r²SCAN run on V3Mn4Al in #47 finished: average interband ε₂ between 800 and 2500 nm = 23
r²SCAN run on Mg2BiS in #166 finished: bulk elastic modulus = 58 GPa